Si₄O₅N₂ glass, reaction Si-O + HCl → Si-Cl + H-O of one molecule with one Si-O bond, for one representative 1.61 Å Si–O bond, attacked Si coordinated by 2 O and 2 N, leaving O by 2 Si, Si–O–Si angle 167°
functional: r2SCAN+rVV10
remark: this method missed its lab check on reaction energies; a learned potential made the glass
free energy of reaction (each gas at 1 bar, 25 °C): 1.73 eV
free energy of reaction (each gas at 1 bar, 400 °C): 2.32 eV
free energy of reaction (each gas at 1 bar, 900 °C): 3.08 eV

organosilicate glass (SiCOH) with 25% of its bridges as Si-CH₂-Si (Si₃₂C₁₆O₄₈H₃₂ model), reaction Si-O + H2S → Si-SH + H-O of one molecule with one Si-O bond, attack on Si bonded to 4 O, cleaving one 1.62 Å bond to O that bridges 2 Si at 131°, site chosen for low product energy
functional: r2SCAN+rVV10
remark: this method missed its lab check on reaction energies; the glass is a bond-switching model
free energy of reaction (each gas at 1 bar, 25 °C): 0.92 eV
free energy of reaction (each gas at 1 bar, 400 °C): 1.50 eV
free energy of reaction (each gas at 1 bar, 900 °C): 2.23 eV

Si₄₂C₁₀O₆₄ model of amorphous silicon oxycarbide containing 9 at.% carbon and no hydrogen, reaction Si-C + H2S → Si-SH + H-C of one molecule with one Si-C bond, attack at Si with 2 O and 2 C nearest neighbors, breaking a typical 1.93 Å bond to C, which has 4 Si neighbors and bond angles of 108°, 111° and 127° with that bond
functional: r2SCAN+rVV10
remark: this method missed its lab check on reaction energies; the glass is a bond-switching model
free energy of reaction (each gas at 1 bar, 25 °C): 1.29 eV
free energy of reaction (each gas at 1 bar, 400 °C): 1.98 eV
free energy of reaction (each gas at 1 bar, 900 °C): 2.87 eV

porous carbon-doped oxide (SiCOH) with a methyl-to-silicon ratio of 2:3 (Si₂₇C₁₈O₄₅H₅₄ supercell), reaction Si-O + H2S → Si-SH + H-O of one molecule with one Si-O bond, one representative site, d(Si–O) = 1.61 Å, ∠Si–O–Si = 149°, attacked Si bound to 4 O, leaving O to 2 Si
functional: r2SCAN+rVV10
remark: this method missed its lab check on reaction energies; the glass is a bond-switching model
free energy of reaction (each gas at 1 bar, 25 °C): 1.62 eV
free energy of reaction (each gas at 1 bar, 400 °C): 2.23 eV
free energy of reaction (each gas at 1 bar, 900 °C): 3.00 eV

Na₂Si₂O₅ glass, reaction Si-O + HF → Si-F + H-O of one molecule with one Si-O bond, one representative site, d(Si–O) = 1.61 Å, ∠Si–O–Si = 162°, attacked Si bound to 4 O, leaving O to 2 Si
functional: r2SCAN+rVV10
remark: this method missed its lab check on reaction energies; a learned potential made the glass; other bonds change too; the search is unsure in glasses with a metal
free energy of reaction (each gas at 1 bar, 25 °C): 0.29 eV
free energy of reaction (each gas at 1 bar, 400 °C): 0.87 eV
free energy of reaction (each gas at 1 bar, 900 °C): 1.62 eV

GeSe glass, reaction Ge-Se + H2 → Ge-H + H-Se of one molecule with one Ge-Se bond, at a typical bond of length 2.4 Å, where the Ge under attack has 2 Se and 2 Ge neighbors and the departing Se has 2 Ge, at 96° to the bond
functional: r2SCAN+rVV10
remark: this method missed its lab check on reaction energies; a learned potential made the glass
free energy of reaction (each gas at 1 bar, 25 °C): 1.49 eV
free energy of reaction (each gas at 1 bar, 400 °C): 1.94 eV
free energy of reaction (each gas at 1 bar, 900 °C): 2.53 eV